Calculations on the Mn(Ga)–Si(Ga) center in wurtzite gallium(III) nitride (charge 0, spin 5/2, about Cs symmetry, nucleus: Ga with 4 N at 1.90 to 2.03 Å, 3.17 Å from the atom with the most spin, mean of 2 alike) with r2SCAN on HSE06 geometries yield a quadrupole coupling eQVzz/h of ⁶⁹Ga of 16.4 MHz and a net spin on the atom (in its Voronoi cell) of 0.008 electrons.